Computed values

amorphous Ga-Zn oxide (Ga:Zn = 2:1), O atom (bonded to 2 Ga and 1 Zn; to 2 Ga and 2 Zn without the defect; 3.85 Å from the defect) at interstitial H (charge +1; as a hydroxyl; nearest metals Zn at 2.4 Å, Zn at 2.5 Å, Ga at 2.6 Å, Zn at 2.7 Å and Ga at 3.0 Å) / DFT-r2SCAN (remark: not checked against measurements; a learned potential made the glass; includes a lasting rearrangement of the glass; without the cell's charged background, about 0.2 eV higher per unit of positive charge; with the core hole its sign may differ) / initial-state O 1s binding-energy shift (relative to its element's mean in the defect-free film): 0.14 eV / initial-state O 1s binding-energy shift (relative to the same atom without the defect): 0.03 eV
non-crystalline In-Ga oxide of metal composition In:Ga = 1:2, O atom (bonded to 2 Ga; 3.37 Å from the defect) at an O vacancy (charge 0; the missing O was bonded to 3 Ga; nearest metals Ga at 1.5 Å, Ga at 1.5 Å, Ga at 2.4 Å, Ga at 3.0 Å and Ga at 3.0 Å) / DFT-r2SCAN (remark: not checked against measurements; a learned potential made the glass; with the core hole its sign may differ) / initial-state O 1s binding-energy shift (relative to its element's mean in the defect-free film): -0.73 eV / initial-state O 1s binding-energy shift (relative to the same atom without the defect): 0.09 eV
non-crystalline In-Ga oxide of metal composition In:Ga = 3:1, O atom (bonded to 4 In; 3.56 Å from the defect) at an O vacancy (charge 0; the missing O was bonded to 3 In and 1 Ga; nearest metals In at 1.5 Å, In at 2.4 Å, Ga at 2.5 Å, In at 2.6 Å and In at 2.8 Å) / DFT-r2SCAN (remark: not checked against measurements; a learned potential made the glass; it may ionize in a larger cell; includes a lasting rearrangement of the glass; with the core hole its sign may differ) / initial-state O 1s binding-energy shift (relative to its element's mean in the defect-free film): 0.12 eV / initial-state O 1s binding-energy shift (relative to the same atom without the defect): -0.12 eV
amorphous indium gallium zinc oxide with an atomic ratio of In:Ga:Zn = 1:1:4, O atom (bonded to 4 Zn; 3.61 Å from the defect) at interstitial H (charge -1; as a hydroxyl; nearest metals Zn at 2.3 Å, Zn at 2.5 Å, Zn at 2.5 Å, Zn at 2.6 Å and Ga at 2.9 Å) / DFT-r2SCAN (remark: not checked against measurements; a learned potential made the glass; it may ionize in a larger cell; metals trap two of the electrons, and in HSE06 such forms are almost never as stable as charge +1; includes a lasting rearrangement of the glass; without the cell's charged background, about 0.2 eV higher per unit of positive charge; with the core hole its sign may differ) / initial-state O 1s binding-energy shift (relative to its element's mean in the defect-free film): -0.39 eV / initial-state O 1s binding-energy shift (relative to the same atom without the defect): -0.05 eV
amorphous In-Ga oxide (In:Ga = 2:1), O atom (bonded to 2 In and 1 Ga; 3.73 Å from the defect) at interstitial H (charge -1; as a hydroxyl; nearest metals In at 2.6 Å, In at 2.8 Å, In at 2.8 Å, In at 2.8 Å and Ga at 2.8 Å) / DFT-r2SCAN (remark: not checked against measurements; a learned potential made the glass; metals trap two of the electrons, and in HSE06 such forms are almost never as stable as charge +1; includes a lasting rearrangement of the glass; without the cell's charged background, about 0.2 eV higher per unit of positive charge; with the core hole its sign may differ) / initial-state O 1s binding-energy shift (relative to its element's mean in the defect-free film): 0.05 eV / initial-state O 1s binding-energy shift (relative to the same atom without the defect): 0.20 eV
amorphous In-Ga-Zn oxide (In:Ga:Zn = 3:1:1), O atom (bonded to 3 In; 2.79 Å from the defect) at an O vacancy holding one H (charge -1; as H on metal; the missing O was bonded to 2 In, 1 Ga and 1 Zn; nearest metals Zn at 2.0 Å, Ga at 2.1 Å, In at 2.3 Å, In at 2.5 Å and In at 3.2 Å) / DFT-r2SCAN (remark: not checked against measurements; a learned potential made the glass; it may ionize in a larger cell; metals trap two of the electrons, and in HSE06 such forms are almost never as stable as charge +1; without the cell's charged background, about 0.2 eV higher per unit of positive charge; with the core hole its sign may differ) / initial-state O 1s binding-energy shift (relative to its element's mean in the defect-free film): -0.28 eV / initial-state O 1s binding-energy shift (relative to the same atom without the defect): -0.14 eV
non-crystalline In-Zn oxide of metal composition In:Zn = 5:1, O atom (bonded to 3 In and 1 Zn; 3.93 Å from the defect) at an O vacancy holding one H (charge +1; as H on metal; the missing O was bonded to 4 In; nearest metals In at 2.0 Å, In at 2.4 Å, In at 2.4 Å, In at 2.9 Å and In at 3.4 Å) / DFT-r2SCAN (remark: not checked against measurements; a learned potential made the glass; without the cell's charged background, about 0.2 eV higher per unit of positive charge; with the core hole its sign may differ) / initial-state O 1s binding-energy shift (relative to its element's mean in the defect-free film): -0.13 eV / initial-state O 1s binding-energy shift (relative to the same atom without the defect): 0.07 eV
amorphous indium gallium zinc oxide with an atomic ratio of In:Ga:Zn = 1:1:2, O atom (bonded to 1 In and 2 Ga; 3.39 Å from the defect) at interstitial H (charge +1; as a hydroxyl; nearest metals Ga at 2.5 Å, In at 2.6 Å, In at 2.7 Å, Ga at 2.9 Å and Zn at 3.0 Å) / DFT-r2SCAN (remark: not checked against measurements; a learned potential made the glass; without the cell's charged background, about 0.2 eV higher per unit of positive charge; with the core hole its sign may differ) / initial-state O 1s binding-energy shift (relative to its element's mean in the defect-free film): 0.80 eV / initial-state O 1s binding-energy shift (relative to the same atom without the defect): 0.02 eV
amorphous Ga-Zn oxide (Ga:Zn = 5:1), O atom (bonded to 1 Ga and 2 Zn; 3.59 Å from the defect) at interstitial H (charge -1; as H on metal; nearest metals Ga at 1.5 Å, Zn at 2.2 Å, Ga at 2.7 Å, Ga at 3.0 Å and Ga at 3.3 Å) / DFT-r2SCAN (remark: not checked against measurements; a learned potential made the glass; usually not the lowest form at this charge; includes a lasting rearrangement of the glass; without the cell's charged background, about 0.2 eV higher per unit of positive charge; with the core hole its sign may differ) / initial-state O 1s binding-energy shift (relative to its element's mean in the defect-free film): -0.49 eV / initial-state O 1s binding-energy shift (relative to the same atom without the defect): -0.26 eV
amorphous In-Ga-Zn oxide (In:Ga:Zn = 10:1:1), O atom (bonded to 3 In and 1 Ga; 3.28 Å from the defect) at an O vacancy (charge +2; the missing O was bonded to 2 In and 1 Zn; nearest metals Zn at 2.2 Å, In at 2.3 Å, In at 2.9 Å, Ga at 3.0 Å and In at 3.6 Å) / DFT-r2SCAN (remark: not checked against measurements; a learned potential made the glass; without the cell's charged background, about 0.2 eV higher per unit of positive charge; with the core hole its sign may differ) / initial-state O 1s binding-energy shift (relative to its element's mean in the defect-free film): -0.10 eV / initial-state O 1s binding-energy shift (relative to the same atom without the defect): -0.04 eV
In2O3 in the amorphous phase, O atom (bonded to 4 In; 3.02 Å from the defect) at interstitial H (charge -1; as H on metal; nearest metals In at 1.9 Å, In at 2.8 Å, In at 2.8 Å, In at 3.1 Å and In at 3.5 Å) / DFT-r2SCAN (remark: not checked against measurements; a learned potential made the glass; usually not the lowest form at this charge; without the cell's charged background, about 0.2 eV higher per unit of positive charge; with the core hole its sign may differ) / initial-state O 1s binding-energy shift (relative to its element's mean in the defect-free film): 0.17 eV / initial-state O 1s binding-energy shift (relative to the same atom without the defect): -0.07 eV
amorphous In-Ga-Zn oxide (In:Ga:Zn = 4:1:1), O atom (bonded to 1 In, 1 Ga and 1 Zn; 3.33 Å from the defect) at an O vacancy holding one H (charge -1; as H on metal; the missing O was bonded to 2 In, 1 Ga and 1 Zn; nearest metals Zn at 2.0 Å, In at 2.2 Å, In at 2.3 Å, Ga at 2.5 Å and Ga at 3.3 Å) / DFT-r2SCAN (remark: not checked against measurements; a learned potential made the glass; it may ionize in a larger cell; metals trap two of the electrons, and in HSE06 such forms are almost never as stable as charge +1; without the cell's charged background, about 0.2 eV higher per unit of positive charge; with the core hole its sign may differ) / initial-state O 1s binding-energy shift (relative to its element's mean in the defect-free film): -0.21 eV / initial-state O 1s binding-energy shift (relative to the same atom without the defect): -0.02 eV
non-crystalline In-Ga oxide of metal composition In:Ga = 1:1, O atom (bonded to 2 In and 1 Ga; 3.45 Å from the defect) at an O vacancy holding one H (charge -1; as H on metal; the missing O was bonded to 1 In and 2 Ga; nearest metals Ga at 2.0 Å, Ga at 2.2 Å, In at 2.3 Å, In at 2.8 Å and In at 3.5 Å) / DFT-r2SCAN (remark: not checked against measurements; a learned potential made the glass; metals trap two of the electrons, and in HSE06 such forms are almost never as stable as charge +1; includes a lasting rearrangement of the glass; without the cell's charged background, about 0.2 eV higher per unit of positive charge; with the core hole its sign may differ) / initial-state O 1s binding-energy shift (relative to its element's mean in the defect-free film): -0.86 eV / initial-state O 1s binding-energy shift (relative to the same atom without the defect): -0.12 eV
InGaZnO4 in the amorphous phase, O atom (bonded to 2 Ga and 1 Zn; 3.71 Å from the defect) at an O vacancy holding one H (charge -1; as H on metal; the missing O was bonded to 2 Ga and 1 Zn; nearest metals Ga at 1.5 Å, Ga at 1.5 Å, Zn at 2.0 Å, Zn at 3.8 Å and In at 3.8 Å) / DFT-r2SCAN (remark: not checked against measurements; a learned potential made the glass; metals trap two of the electrons, and in HSE06 such forms are almost never as stable as charge +1; without the cell's charged background, about 0.2 eV higher per unit of positive charge; with the core hole its sign may differ) / initial-state O 1s binding-energy shift (relative to its element's mean in the defect-free film): 0.30 eV / initial-state O 1s binding-energy shift (relative to the same atom without the defect): 0.00 eV
amorphous indium gallium zinc oxide with an atomic ratio of In:Ga:Zn = 2:1:3, O atom (bonded to 2 In and 2 Zn; 3.60 Å from the defect) at interstitial H (charge -1; as H on metal; nearest metals Zn at 1.5 Å, Zn at 1.8 Å, Zn at 1.9 Å, Zn at 2.9 Å and Zn at 3.4 Å) / DFT-r2SCAN (remark: not checked against measurements; a learned potential made the glass; usually not the lowest form at this charge; includes a lasting rearrangement of the glass; without the cell's charged background, about 0.2 eV higher per unit of positive charge; with the core hole its sign may differ) / initial-state O 1s binding-energy shift (relative to its element's mean in the defect-free film): -0.06 eV / initial-state O 1s binding-energy shift (relative to the same atom without the defect): -0.65 eV
amorphous In-Ga-Zn oxide (In:Ga:Zn = 5:1:6), O atom (bonded to 2 In and 2 Zn; to 1 In and 3 Zn without the defect; 2.29 Å from the defect) at an O vacancy with one H 2.7 Å away (charge -1; as H on metal; the missing O was bonded to 1 In and 3 Zn; the metals nearest to the vacant site are Zn at 1.6 Å, Zn at 1.8 Å, In at 2.0 Å, Zn at 2.2 Å and Zn at 3.1 Å) / DFT-r2SCAN (remark: not checked against measurements; a learned potential made the glass; it may ionize in a larger cell; metals trap two of the electrons, and in HSE06 such forms are almost never as stable as charge +1; without the cell's charged background, about 0.2 eV higher per unit of positive charge; with the core hole its sign may differ) / initial-state O 1s binding-energy shift (relative to its element's mean in the defect-free film): -0.55 eV / initial-state O 1s binding-energy shift (relative to the same atom without the defect): -0.12 eV